First-principles data

Compound, Space group, Functional, Total magnetic moment per atom [μB/atom]
SrCa2Br6, P-31m, optB88-vdW, 0.00
YBiUO6, P3m1, r2SCAN+rVV10, 0.00